Calculated properties

Mg3Pt12In [P4/mmm, No. 123]
functional: r2SCAN meta-GGA
plasma energy: 5.03 eV
RMS Fermi velocity: 4.17 ×10⁵ m/s
ρλ: 9.04 ×10⁻¹⁶ Ω m²
lowest plasma frequency ωp: 4.26 eV
maximum plasma frequency: 5.38 eV
product of bulk resistivity and mean free path (ρ0λ) along the optimal axis: 7.95 ×10⁻¹⁶ Ω m²

La2MnZnAs2O2 [P-4m2, No. 115]
functional: r2SCAN meta-GGA
conduction-band effective mass: 0.72 mₑ

LaCeTi2O6 [Pmn2_1, No. 31]
functional: r²SCAN+U shifted to the HSE06 gap
refractive index along the a axis at 589 nm: 2.66
refractive index n along [010] at λ = 589 nm: 3.12
index of refraction for c-polarized light (589 nm): 2.91

Cu3Mn3S8 [R-3m, No. 166]
functional: r2SCAN meta-GGA
incompressibility: 85 GPa